Computed values

We ran r²SCAN ΔSCF on the hydrogen–carbon complex (H_i–C_Si) in low quartz (SiO2) (charge -1, atom: O with 1 C at 1.41 Å and 1 Si at 1.63 Å, 1.4 Å from the defect) (remark: such values missed their lab check) and found that its O 1s binding energy shift with respect to the pristine bulk is -0.80 eV, its initial-state component of the oxygen 1s XPS chemical shift, referenced to the defect-free host is -0.55 eV and its final-state contribution to the O 1s core-level shift relative to the perfect crystal is -0.25 eV. When an O atom (bonded to 3 Zn at 1.90 to 2.03 Å and 1 Hf at 2.42 Å; 2.6 Å from the defect's centre; 1.2 Å into the amorphous InGaZn4O7 from the interface) at an O vacancy with added NH (charge 0; 1.2 Å into the amorphous InGaZn4O7 from the interface) in a stack of non-crystalline HfO2 layer over a non-crystalline InGaZn4O7 underlayer is calculated with r²SCAN ΔSCF on HSE06 geometries (remark: atoms' shifts narrowly missed their lab check; one small model of the interface), the O 1s CLS vs. the same atom with the defect absent is -0.05 eV. We ran LAK ΔSCF on r²SCAN geometries on an O atom (neighbours Zn at 1.96 Å (which has 4 O), Ga at 1.99 Å (3 O), Zn at 2.00 Å (4 O), Zn at 2.09 Å (4 O); 3.05 Å from the defect) at an O vacancy (charge 0; the missing O was bonded to 1 In, 1 Ga and 1 Zn; nearest metals Ga at 1.5 Å, Zn at 1.7 Å, In at 2.4 Å, Zn at 3.2 Å and In at 3.7 Å) in amorphous In-Ga-Zn oxide (In:Ga:Zn = 5:1:6) (remark: not checked against measurements; a learned potential made the glass) and found that its O 1s core-level binding energy shift relative to the O average in the defect-free film is 0.23 eV. When a vacancy of Ti next to interstitial H in anatase TiO2 (I41/amd) (charge -3, atom: O with 2 Ti at 1.79 to 1.81 Å, 2.3 Å from the defect) is calculated with HSE06 ΔSCF on r²SCAN geometries (remark: such values missed their lab check), the O 1s binding energy shift with respect to the pristine bulk is -0.87 eV. We ran PBEsol ΔSCF on r²SCAN geometries on a vacancy of Hf in monoclinic HfO2 (P21/c) (charge -4, atom: O with 2 Hf at 1.93 to 1.99 Å, 2.1 Å from the defect) (remark: such values missed their lab check) and found that its O 1s core-level shift relative to the same site in the perfect crystal is -1.74 eV and its O 1s binding energy minus its site-averaged value in the defect-free lattice is -1.98 eV. We ran HSE06 ΔSCF on r²SCAN geometries on an O atom (neighbours Ga at 1.81 Å (which has 4 O), Zn at 1.96 Å (4 O), Zn at 1.96 Å (4 O); 2.81 Å from the defect) at an O vacancy (charge 0; the missing O was bonded to 1 In, 1 Ga and 2 Zn; nearest metals In at 1.7 Å, Ga at 1.7 Å, Zn at 2.4 Å, Zn at 2.8 Å and In at 3.6 Å) in a-InGaZnO4 (remark: not checked against measurements; a learned potential made the glass) and found that its O 1s core-level binding energy shift relative to the O average in the defect-free film is -0.49 eV. We ran HSE06 ΔSCF on r²SCAN geometries on an O atom (neighbours In at 2.08 Å (which has 5 O), In at 2.17 Å (5 O), In at 2.31 Å (6 O), In at 2.42 Å (6 O); 2.47 Å from the defect) at an O vacancy (charge +2; the missing O was bonded to 4 In; nearest metals In at 2.3 Å, In at 2.4 Å, In at 2.4 Å, In at 2.8 Å and In at 3.4 Å) in amorphous In-Ga-Zn-O (In:Ga:Zn = 10:1:1) (remark: not checked against measurements; a learned potential made the glass; without the cell's charged background, about 0.2 eV higher per unit of positive charge) and found that its O 1s core-level binding energy shift relative to the O average in the defect-free film is -0.06 eV. We ran r²SCAN ΔSCF on an O atom (neighbours Zn at 1.91 Å (which has 4 O), Zn at 2.06 Å (5 O), Zn at 2.08 Å (4 O), In at 2.15 Å (5 O)) in amorphous In-Zn-O with In:Zn = 1:3 (no defects, quench #1) (remark: not checked against measurements; a learned potential made the glass) and found that its O 1s core-level binding energy shift relative to the O average in the defect-free film is -0.29 eV. When an O atom (of a hydroxyl; neighbours Zn at 1.94 Å (which has 4 O), Zn at 2.03 Å (3 O), Zn at 2.10 Å (4 O); H at 0.984 Å; 0.98 Å from the defect) at interstitial H (charge -1; as a hydroxyl; nearest metals Zn at 2.6 Å, Zn at 2.6 Å, Zn at 2.6 Å, Zn at 2.7 Å and Zn at 2.7 Å) in amorphous Ga-Zn-O with Ga:Zn = 2:1 is calculated with r²SCAN ΔSCF (remark: a learned potential made the glass; metals trap two of the electrons, and in HSE06 such forms are almost never as stable as charge +1; includes a lasting rearrangement of the glass; without the cell's charged background, about 0.2 eV higher per unit of positive charge), the O 1s core-level binding energy shift relative to the O average in the defect-free film is 0.54 eV. When an O atom (neighbours Ga at 1.89 Å (which has 5 O), Ga at 1.92 Å (5 O), In at 2.13 Å (5 O); 2.59 Å from the defect) at an O vacancy holding one H (charge +1; as H on metal; the missing O was bonded to 3 In and 1 Ga; nearest metals Ga at 2.1 Å, In at 2.2 Å, In at 2.3 Å, In at 2.6 Å and Zn at 3.6 Å) in amorphous In-Ga-Zn-O (In:Ga:Zn = 3:2:1) is calculated with HSE06 ΔSCF on r²SCAN geometries (remark: not checked against measurements; a learned potential made the glass; without the cell's charged background, about 0.2 eV higher per unit of positive charge), the O 1s core-level binding energy shift relative to the O average in the defect-free film is -0.18 eV. We ran PBEsol ΔSCF on r²SCAN geometries on fluorine on the oxygen site (FO) in alpha-Al2O3 (R-3c, #167) (charge -1, atom: O with 3 Al at 1.81 to 1.85 Å and 1 F at 2.23 Å, 2.2 Å from the defect) (remark: such values missed their lab check) and found that its O 1s binding energy shift with respect to the pristine bulk is -1.16 eV. We ran HSE06 ΔSCF on an O atom (bonded to 2 Si at 1.65 to 1.66 Å with an angle of 145°; 1.7 Å from the defect's centre; 0.1 Å into the Si from the Si/SiO2 interface at the channel's upper face) at a Si dangling bond (backed by two Si and one O) (charge 0; spin moment 1 μB; 0.6 Å into the Si from the Si/SiO2 interface at the channel's upper face) in a stack of (001) silicon with Hf0.5Zr0.5O2 over an interlayer of SiO2 (remark: atoms' shifts narrowly missed their lab check; one small model of the interface; the mean of any spin-split line) and found that its O 1s CLS vs. the same atom with the defect absent is -0.12 eV. When an O atom (neighbours Zn at 2.00 Å (which has 5 O), In at 2.11 Å (5 O), In at 2.12 Å (5 O), Ga at 2.15 Å (4 O); 2.66 Å from the defect) at an O vacancy holding one H (charge +1; as H on metal; the missing O was bonded to 2 In and 1 Ga; nearest metals Ga at 1.7 Å, In at 2.2 Å, In at 2.3 Å, Zn at 2.7 Å and Zn at 3.5 Å) in amorphous In-Ga-Zn-O (In:Ga:Zn = 4:2:3) is calculated with r²SCAN ΔSCF (remark: not checked against measurements; a learned potential made the glass; without the cell's charged background, about 0.2 eV higher per unit of positive charge), the O 1s core-level binding energy shift relative to the O average in the defect-free film is 0.18 eV. When an O atom (bonded to 1 Al at 1.72 Å, 1 Zn at 1.87 Å and 1 In at 2.08 Å; 3.1 Å from the defect's centre; 2.0 Å into the amorphous InGaZnO4 from the interface) at an O vacancy with added 2 F (charge 0; 0.5 Å into the amorphous Al2O3 from the interface) in a stack of amorphous Al2O3 on amorphous InGaZnO4 is calculated with r²SCAN ΔSCF on HSE06 geometries (remark: atoms' shifts narrowly missed their lab check; one small model of the interface; includes a wider rearrangement of the stack; atoms move off their sites), the O 1s CLS vs. the same atom with the defect absent is 1.02 eV. We ran r²SCAN ΔSCF on HSE06 geometries on an O atom (bonded to 2 Si at 1.60 to 1.62 Å with an angle of 143°; 3.8 Å from the defect's centre; 0.1 Å into the Si from the interface) at N on Si's site with added H (charge 0; 3.5 Å into the Si from the interface) in a stack of SiO2 on Si(001) (remark: atoms' shifts narrowly missed their lab check; one small model of the interface; includes this model's interface dipole) and found that its E_B − ⟨E_B⟩ for O 1s (average taken inside the amorphous SiO2 without the defect) is -1.04 eV. When an O atom (neighbours In at 2.06 Å (which has 6 O), In at 2.11 Å (6 O), In at 2.17 Å (5 O)) in a-In2O3 (no defects, quench #3) is calculated with LAK ΔSCF on r²SCAN geometries (remark: not checked against measurements; a learned potential made the glass), the O 1s core-level binding energy shift relative to the O average in the defect-free film is -0.48 eV. When the O atom (of those within 4 Å) whose 1s level changes most at interstitial H (charge -1) in amorphous In-Ga-Zn-O (In:Ga:Zn = 2:2:1) is calculated with HSE06 ΔSCF on r²SCAN geometries (remark: not checked against measurements; a learned potential made the glass; without the cell's charged background, about 0.2 eV higher per unit of positive charge; some sites aren't minima in HSE06; some sites include a lasting rearrangement of the glass; most sites probably have a lower form), the O 1s XPS binding-energy shift from the element's average in the defect-free film (mean over the 3 sites 4-fold coordinated by In) is -0.71 eV, the site-averaged oxygen 1s core-electron binding energy shift (ΔCEBE) for the 3 sites bonded to 1 indium and 2 gallium atoms, relative to the oxygen mean in the defect-free film is -0.21 eV and the mean O 1s core-level binding-energy shift over the 4 sites bonded to 1 In, 1 Ga and 1 Zn (relative to the O mean in the defect-free film) is -0.44 eV. We ran LAK ΔSCF on r²SCAN geometries on an O atom (neighbours Zn at 1.93 Å (which has 4 O), Zn at 1.96 Å (4 O), Zn at 1.98 Å (3 O), Zn at 2.01 Å (4 O); 2.6 Å from the defect) at an O vacancy holding one H (charge +1; as H on metal; the missing O was bonded to 1 In and 3 Zn; nearest metals Zn at 1.7 Å, Zn at 1.9 Å, In at 2.2 Å, Zn at 2.5 Å and Ga at 3.6 Å) in amorphous In-Ga-Zn oxide (In:Ga:Zn = 1:1:4) (remark: not checked against measurements; a learned potential made the glass; without the cell's charged background, about 0.2 eV higher per unit of positive charge) and found that its O 1s core-level binding energy shift relative to the O average in the defect-free film is 0.11 eV. When phosphorus on the zinc site (PZn) in wurtzite ZnO (charge +3, atom: O with 1 P at 1.57 Å and 1 Zn at 2.25 Å, 1.6 Å from the defect) is calculated with PBEsol ΔSCF on r²SCAN geometries (remark: such values missed their lab check), the O 1s binding energy shift with respect to the pristine bulk is 2.90 eV. When an O atom (neighbours Ga at 1.87 Å (which has 4 O), Zn at 1.95 Å (4 O), In at 2.15 Å (6 O), In at 2.24 Å (6 O)) in amorphous In-Ga-Zn-O (In:Ga:Zn = 1:3:2) (no defects, quench #2) is calculated with r²SCAN ΔSCF (remark: not checked against measurements; a learned potential made the glass), the O 1s core-level binding energy shift relative to the O average in the defect-free film is 0.21 eV. We ran PBEsol ΔSCF on r²SCAN+rVV10 geometries on an O atom (in C6H15O3Si; bonded to C and Si; one of 3 alike) of the adsorbed product of the step Si-H* + Si(OEt)4 → Si-Si(OEt)3* + EtOH on H-covered Si(100)-p(2×1) with all dimers doubly occupied (one H per dimer Si) (coverage = 0.85/nm2) (remark: not checked against measurements; the product may have lower forms) and found that its shift in oxygen 1s binding energy from that of oxygen bonded to carbon and silicon in tetraethoxysilane vapour is -1.04 eV. When an O atom (bonded to 3 Si at 1.76 to 1.81 Å; 4.7 Å from the defect's centre; 5.7 Å into the amorphous SiO2 from the interface) at an O vacancy (charge +2; 3.0 Å into the amorphous SiO2 from the interface) in a stack of non-crystalline SiO2 layer over a non-crystalline InGaZnO4 underlayer is calculated with HSE06 ΔSCF (remark: atoms' shifts narrowly missed their lab check; one small model of the interface; includes a wider rearrangement of the stack; atoms move off their sites; includes this model's interface dipole; not converged with the cell's size), the E_B − ⟨E_B⟩ for O 1s (average taken inside the amorphous InGaZnO4 without the defect) is 4.61 eV. When an O atom (bonded to 2 Si at 1.65 to 1.67 Å with an angle of 140°; 2.4 Å from the defect's centre; 2.7 Å into the amorphous SiO2 from the interface) at an O vacancy (charge 0; 4.0 Å into the amorphous SiO2 from the interface) in a stack of layer of SiO2 on top of Si3N4 is calculated with HSE06 ΔSCF (remark: atoms' shifts narrowly missed their lab check; one small model of the interface), the O 1s CLS vs. the same atom with the defect absent is -0.26 eV. When an O atom (bonded to H and O; donating an H bond to O) of intact adsorbed H2O2 on 0.25 ML O(fcc)/Ir(111)-(2×2) (coverage = 0.98/nm2) is calculated with r²SCAN ΔSCF on r²SCAN+rVV10 geometries (remark: not checked against measurements; at best metastable, as a reacted form is lower), the O 1s XPS chemical shift with respect to O bonded to H and O in H2O2 gas, with the work function of the surface before adsorption added is -3.50 eV, the initial-state part of the O 1s shift (relative to O bonded to H and O in gaseous H2O2, after adding the adsorbate-free surface's work function) is 1.05 eV and the final-state (screening) part of the O 1s shift (relative to O bonded to H and O in gaseous H2O2, after adding the adsorbate-free surface's work function) is -4.55 eV.